Computed values

Calculations on SiI2 adsorbed on Mo(111) with rev-vdW-DF2 yield a d_min(I–Mo), adsorbate I to surface Mo of 2.79 Å, a d_min(Si–Mo), adsorbate Si to surface Mo of 2.44 Å and a maximum I-Si bond length within the adsorbate of 2.77 Å.